Calculated properties

We ran GGA-PBE on a (100)-oriented YSc4N5 surface [C2/m] (18.8-Å-thick slab) and found that its conduction band minimum below the vacuum level is 3.51 eV.

When a (001)-oriented NbLiO3 surface [C2/c] (4.9-Å-thick slab) is calculated with HSEsol, the ionization potential (IP) is 7.37 eV.